Computed values

Calculations on a neutral missing vanadium atom (site 1 of 4) in RhV15 (Pm-3m, No. 221) (32-atom host supercell) with DFT (PBEsol) yield a density of electronic states g(E) within roughly 0.4 eV on either side of the Fermi level of 1.325 states/eV per atom.
Calculations on C54 titanium disilicide (Fddd, No. 70) with rSCAN yield a density of electronic states g(E) within roughly 0.4 eV on either side of the Fermi level of 0.339 states/eV per atom.
With r2SCAN meta-GGA, we obtain for a substitutional sulfur impurity at the carbon site (site 4 of 4) in NbTa3Ti4C8 (P-1, No. 2) (1-in-16 replacement) a density of electronic states g(E) within roughly 0.4 eV on either side of the Fermi level of 0.314 states/eV per atom.
Calculations on U2N2ICl (P4mm, No. 99) with r2SCAN meta-GGA (remark: doubtful) yield a density of electronic states g(E) within roughly 0.4 eV on either side of the Fermi level of 0.611 states/eV per atom and a spin polarization near E_F of 99.84 %.
With DFT (PBEsol), we obtain for a neutral missing magnesium atom (next to 1 In, 7 Mg and 5 Zn) in InZnMg3 (C2/m, No. 12) (30-atom host supercell) a density of electronic states g(E) within roughly 0.4 eV on either side of the Fermi level of 0.377 states/eV per atom.
Calculations on neutral antisite zirconium on the silver sublattice in CuAgZr (P-6m2, No. 187) (36-atom host supercell) with r2SCAN+SOC yield a density of electronic states g(E) within roughly 0.4 eV on either side of the Fermi level of 0.675 states/eV per atom.
With DFT (PBEsol), we obtain for a neutral Pd vacancy in Y2Pd2Ga3 (C2/m) (28-atom cell) a density of electronic states g(E) within roughly 0.4 eV on either side of the Fermi level of 0.586 states/eV per atom.
Calculations on W substituting for Ta in K3HfTa2O9 (P-3m1) (1 in 6) with SCAN+rVV10 yield a density of electronic states g(E) within roughly 0.4 eV on either side of the Fermi level of 0.353 states/eV per atom.
Calculations on Nb5HfB4 (P4/m, No. 83) with HSE06 hybrid DFT yield a density of electronic states g(E) within roughly 0.4 eV on either side of the Fermi level of 0.332 states/eV per atom and an energy relative to the composition-weighted average of Nb3B2 and Hf3B2 in their P4/mbm forms of 21.41 meV per atom.
Calculations on a neutral missing hafnium atom (next to 6 Hf, 1 Mn and 7 Zn) in Zn5MnHf6 (Immm, No. 71) (24-atom host supercell) with DFT (PBEsol) yield a density of electronic states g(E) within roughly 0.4 eV on either side of the Fermi level of 0.681 states/eV per atom.
With HSEsol, we obtain for a neutral missing indium atom (site 4 of 5) in In7AgBa2 (P-4m2, No. 115) (30-atom host supercell) (remark: doubtful: a label or description may not fit the structure that was computed) a density of electronic states g(E) within roughly 0.4 eV on either side of the Fermi level of 0.369 states/eV per atom.
Calculations on a substitutional zinc impurity at the magnesium site in Ga2NbMg (P4/mmm, No. 123) (1-in-8 replacement) with HSE06 hybrid DFT yield a density of electronic states g(E) within roughly 0.4 eV on either side of the Fermi level of 0.382 states/eV per atom.
With vdW-DF-cx, we obtain for a neutral boron interstitial defect in Rh3Ti2Mg (P4/mmm, No. 123) (24-atom host supercell) a density of electronic states g(E) within roughly 0.4 eV on either side of the Fermi level of 0.622 states/eV per atom.
Calculations on a substitutional gallium impurity at the aluminum site in AlZn4Cu3Y2 (P-4m2, No. 115) (1-in-4 replacement) with HSE06 hybrid DFT yield a density of electronic states g(E) within roughly 0.4 eV on either side of the Fermi level of 0.437 states/eV per atom.
With HISS, we obtain for SnInNi2Co2Sb2 (Pmm2, No. 25) a density of electronic states g(E) within roughly 0.4 eV on either side of the Fermi level of 0.303 states/eV per atom, a Hill shear modulus of 57.18 GPa, a Hill Young's modulus E_H of 150.3 GPa, an ω_max(Γ) of the simulation cell of 285.5 cm-1, a ν_VRH of 0.314 and a longitudinal sound velocity v_l (polycrystalline) of 4.842 km/s.
Calculations on a neutral missing tin atom (7-fold site) in Sn7Rh3 (Im-3m, No. 229) (40-atom host supercell) with SOGGA yield a density of electronic states g(E) within roughly 0.4 eV on either side of the Fermi level of 0.386 states/eV per atom.
Calculations on a substitutional yttrium impurity at the niobium site in W2Nb (Fd-3m, No. 227) (1-in-8 replacement) with DFT (PBEsol) yield a density of electronic states g(E) within roughly 0.4 eV on either side of the Fermi level of 0.843 states/eV per atom.
Calculations on Nb substituting for Cr in L12 CrPt3 (Pm-3m) (1 in 8) with HSE06 hybrid DFT (remark: doubtful: the run may have ended in a false, metastable or unconverged electronic or spin state) yield a density of electronic states g(E) within roughly 0.4 eV on either side of the Fermi level of 0.725 states/eV per atom, a spin polarization near E_F of 28.70 %, a net spin magnetic moment per cell of 25.16 μ_B and a maximum local spin moment of 3.693 μ_B.
With DFT-LDA, we obtain for a neutral Ge vacancy in Al5Ge (Cmmm) (36-atom cell) a density of electronic states g(E) within roughly 0.4 eV on either side of the Fermi level of 0.410 states/eV per atom.
Calculations on a neutral Se vacancy (site 3 of 3) in HfTaSe3Te (P3m1) (24-atom cell) with r2SCAN+D3(BJ) yield a density of electronic states g(E) within roughly 0.4 eV on either side of the Fermi level of 0.371 states/eV per atom.
Calculations on Al3TiZr2 (P63/mmc, No. 194) with r2SCAN+SOC yield a density of electronic states g(E) within roughly 0.4 eV on either side of the Fermi level of 0.862 states/eV per atom.
With vdW-DF-C09, we obtain for a substitutional aluminum impurity at the zinc site in ZnRhY6 (C2/m, No. 12) (1-in-4 replacement) a density of electronic states g(E) within roughly 0.4 eV on either side of the Fermi level of 1.280 states/eV per atom.
Calculations on a neutral hydrogen interstitial defect in PtCr4Mo (F-43m, No. 216) (24-atom host supercell) with AM05 yield a density of electronic states g(E) within roughly 0.4 eV on either side of the Fermi level of 0.897 states/eV per atom.
Calculations on SnFe2Ba3O9 (P4/mmm, No. 123) with PBEsol+U yield a density of electronic states g(E) within roughly 0.4 eV on either side of the Fermi level of 0.453 states/eV per atom, a spin polarization near E_F of 13.87 % and a maximum local spin moment of 4.011 μ_B.